Crystal, Case, Method, Remark, Zirconium 3d5/2 core-electron binding energy shift (ΔCEBE) from the same level in the substrate [eV]
hydroxylated monoclinic ZrO₂ (1̄11) facet with 4.5 μ-OH groups per nm², "surface Zr atom (bonded to 6 O, and to N of the adsorbate; 1.3 Å below the adsorbate-free surface's top heavy atom) beside intact adsorbed (3-aminopropyl)triethoxysilane, surface coverage 0.75 nm⁻²", HSE06 ΔSCF on r²SCAN+rVV10 geometries, "its lab check passed, but had no case like this; a bond of the surface opens; less sure for a transition metal in a compound", 0.19